Simulation summary

According to GGA-PBEsol, orthorhombic Li3PS2Se2 (space group Fmm2) (-3% [001] uniaxial strain) has a harmonic mean of the directional hole effective masses of 1.243 m_e. According to GGA-PBEsol, hexagonal Mg2Pt3O8 (space group P63mc) has a harmonic mean of the directional hole effective masses of 4.194 m_e, a modulus of rigidity (Hill average) of 56.16 GPa, a Young's modulus E in the Hill approximation of 148.4 GPa, an elastic constant C11 of 297.6 GPa and an elastic constant C12 of 140.1 GPa.